At the DFT-r2SCAN level, K4Cu2SbBi in Amm2 shows a lattice parameter a of 6.295 Å, a lattice constant b of 10.62 Å and a cell length c of 7.971 Å.
At the DFT-r2SCAN level, HgZn5SeTe5 in Cm shows a lattice parameter a of 16.04 Å, a lattice constant b of 4.316 Å and a cell length c of 10.32 Å.
At the DFT-r2SCAN level, La_Zr (6-fold site) in Zr3AlC2 MAX phase (1 of 24 replaced) shows a lattice parameter a of 3.360 Å, a cell length c of 20.06 Å, an average distance from the impurity site to the 6 nearest atoms of 2.558 Å and a per-atom volume change ΔV/V0 of 2.107 %.
At the DFT-r2SCAN level, Pb substituting for Mg in MgRh2 in Fd-3m (6.25% Pb) shows a lattice parameter a of 7.253 Å, an average distance from the impurity site to the 16 nearest atoms of 3.075 Å and a per-atom volume change ΔV/V0 of 0.594 %.
According to DFT-r2SCAN, La_U in UV2 in Fd-3m (1 of 8 replaced) has a lattice parameter a of 7.325 Å, an average distance from the impurity site to the 16 nearest atoms of 3.131 Å and a per-atom volume change ΔV/V0 of 2.451 %.
At the DFT-r2SCAN level, Ti2TaNbC4 in Pmmm shows a lattice parameter a of 3.118 Å, a lattice constant b of 4.399 Å and a cell length c of 6.239 Å.
According to DFT-r2SCAN, CaNi3O4 in Pm-3n has a lattice parameter a of 5.397 Å.
At the DFT-HSE06 level, CdAs2 in P4_12_12 shows a lattice parameter a of 5.645 Å, a cell length c of 20.76 Å, a calculated density of 5.267 g/cc, an average nearest-neighbor distance ⟨dNN⟩ of 2.483 Å and a smallest interatomic separation of 2.399 Å. As measured, CdAs2 (tetragonal, I4122) has a density of 5.64 g/cm³.
At the DFT-r2SCAN level, Be substituting for Pd in delta-Pd2Al3 in P-3m1 (1 in 18) shows a lattice parameter a of 4.217 Å, a cell length c of 5.135 Å, an average distance from the impurity site to the 11 nearest atoms of 2.648 Å and a per-atom volume change ΔV/V0 of -0.523 %.
According to DFT-PBEsol, a thin film exposing the (11-20) face of LiCeCu2P2 (with a thickness of about 8 Å) has a lattice parameter a of 6.637 Å, a lattice constant b of 6.846 Å, an average nearest-neighbor distance ⟨dNN⟩ of 2.426 Å and a height difference Δz between the highest and lowest atoms of 6.058 Å.
According to DFT-r2SCAN, La3FeAu in C2/m has a lattice parameter a of 16.62 Å, a lattice constant b of 4.043 Å, a cell length c of 8.686 Å, a calculated density of 7.649 g/cc, an average nearest-neighbor distance ⟨dNN⟩ of 2.911 Å and a lattice parameter β (conventional cell) of 95.09 degrees.
At the DFT-r2SCAN level, Na_Ti in Ti6Ir7Al16 in Fm-3m (1 of 6 replaced) shows a lattice parameter a of 12.13 Å, an average distance from the impurity site to the 16 nearest atoms of 3.129 Å and a per-atom volume change ΔV/V0 of 1.182 %.
At the r²SCAN+D3(BJ) level, TeS in P2_12_12_1 shows a lattice parameter a of 6.640 Å, a lattice constant b of 7.513 Å and a cell length c of 10.44 Å.
According to DFT-r2SCAN, Cd_Ta in Ta2Co in I4/mcm (1 of 16 replaced) has a lattice parameter a of 6.086 Å, a cell length c of 4.977 Å, an average distance from the impurity site to the 15 nearest atoms of 2.998 Å and a per-atom volume change ΔV/V0 of 0.445 %.
At the DFT-r2SCAN level, As_Ge in C11b MoGe2 (1 of 18 replaced) shows a lattice parameter a of 3.319 Å, a cell length c of 8.216 Å, an average distance from the impurity site to the 10 nearest atoms of 2.729 Å and a per-atom volume change ΔV/V0 of 0.271 %.
According to DFT-PBEsol, Pt_Ni in Ir4NiCuGa2 in P4/mmm (1 of 4 replaced) has a lattice parameter a of 4.225 Å, a cell length c of 5.957 Å, an average distance from the impurity site to the 8 nearest atoms of 2.622 Å and a per-atom volume change ΔV/V0 of 1.397 %.